Computed values

Within ωB97M-V/SMD//B3LYP-D4, the second transition state in the aqueous cleavage of the Si-O bond of Si(OH)3-OB(OH)3⁻ (a cluster model of borosilicate glass) by HO2⁻ (keeping its O-O bond) (3 further explicit waters, etchant at 1 mol/L, associative path; at this point: Si-O breaks and 2 H transfers) (remark: continuum solvation is poor at so high a charge) is found to have a Si-O WBO (bond to leaving group) of 0.32, a net atomic charge of the silicon centre from intrinsic atomic orbitals of 1.84 e and a net atomic charge of the leaving O from IAO population analysis of -0.75 e.
A surface Al atom (bonded to 3 O, and to C of the adsorbate; level with the adsorbate-free surface's top heavy atom) beside intact adsorbed InMe3 on bare amorphous Al₂O₃ substrate (surface concentration Γ = 0.90 nm⁻²) was studied in r2SCAN on r2SCAN+rVV10 geometries (remark: one small patch, and a learned potential made the glass; partly dissociated, with a bond stretched by over 18%; at best metastable, as a reacted form is lower), where its ground-state q_Bader(Al) equals 2.44 e and its Q_Bader of Al (final state, incl. core-hole charge) equals 2.79 e.
the transition state of the gas-phase ligand exchange CoCp2 + Al(CH3)3 → Co(CH3)Cp + Al(CH3)2Cp (quartet path, step 1 of 2) was studied in ωB97X-D3(BJ), where its magnitude of the imaginary wavenumber equals 98 1/cm, its sum of Hirshfeld charges on the atoms of the first reactant equals 0.20 e and its fragment spin population of reactant 1 equals 2.97.
Within transition-state theory on r2SCAN+rVV10, the etch step (*Ge)(*GeH)2Ge(OH) + H2O(g) + NH3(g) → (*Ge)(*GeH)Ge(OH)2 + *GeH2 + NH3(g) (H2O breaking the Ge-Ge chain bond, with NH3 as the proton's relay) on H-Ge(110) surface with each top Ge atom singly terminated (lateral cell size: 1.36 nm²) (remark: this method missed its lab check on barriers) is found to have a log base 10 of the per-second reaction rate constant of the adsorbed species at 25 °C of -19.2, a log base 10 of the per-second reaction rate constant of the adsorbed species at 250 °C of -6.1 and a log base 10 of the per-second reaction rate constant of the adsorbed species at 600 °C of 1.0.
the gas-phase abstraction Cu(P(CH3)3)Cp + H → Cu(P(CH2)(CH3)2)Cp + H2 was studied in transition-state theory with Eckart tunneling on PBE0-D3(BJ)//ωB97X-D3(BJ) (remark: not checked against measurements), where its log10(k_∞/cm³ molecule⁻¹ s⁻¹) at 100 °C equals -13.4, its log10(k_∞/cm³ molecule⁻¹ s⁻¹) at 200 °C equals -12.8, its log10(k_∞/cm³ molecule⁻¹ s⁻¹) at 300 °C equals -12.4 and its log10(k_∞/cm³ molecule⁻¹ s⁻¹) at 400 °C equals -12.1.
Within HSE06, a chlorine atom occupying a phosphorus lattice site in tetragonal InAlP₂ [P4̄m2] (μ_i = μ_i(pure element) for every species) (remark: not checked against measurements) is found to have a formation energy (E_F = E_g/2) of 0.81 eV, a stable charge state q at midgap E_F of 2 e, a formation energy (charge +2, Fermi level at VBM) of -1.45 eV and a formation energy (charge 0, Fermi level at VBM) of 1.10 eV.
Within transition-state theory on r2SCAN+rVV10, the reaction OH* + tBuOH → OtBu* + H2O (surface group's replacement) on hydroxylated β-Ga2O3(010), with 5.8 terminal OH and 5.8 bridging OH per nm² (1.37 nm² cell) (remark: not checked against measurements; the barrier may be largely the molecule's release from another site; the products lie above the transition state) is found to have a log10[k(100 °C)/s⁻¹], starting from the adsorbed state of 1.6, a log10[k(200 °C)/s⁻¹], starting from the adsorbed state of 4.0, a log10[k(300 °C)/s⁻¹], starting from the adsorbed state of 5.5 and a log10[k(400 °C)/s⁻¹], starting from the adsorbed state of 6.5.
the acid-hydrolytic rupture of the Si–N linkage of Si(NHSiH₃)(NH₂)₂-NH₂ (a molecular model of silicon nitride) by H₃O⁺ in aqueous media (1 M etchant, 3 more waters treated explicitly, associative channel) was studied in ωB97M-V/SMD//B3LYP-D4 (remark: this method missed its lab check), where its G_rel of the 1st TS (forming Si–O bond, 25 °C, zero at separated reactants) equals -8.1 kJ mol⁻¹, its G(first intermediate, adduct) − G(separated reactants) at 25 °C equals -20.1 kJ mol⁻¹, its relative Gibbs energy of the adduct INT2 (25 °C, separated reactants as zero) equals -8.1 kJ mol⁻¹, its Gibbs free energy change for forming the third intermediate (adduct) from the isolated reactants at 25 °C equals 3.4 kJ mol⁻¹ and its Gibbs free energy of the fourth intermediate (adduct) relative to the separated reactants at 25 °C equals -74.0 kJ mol⁻¹.